Computed values

[r2SCAN+rVV10] trigonal MgBr₂ in P3̄m1, trigonal: V/N = 26.5 Å3/atom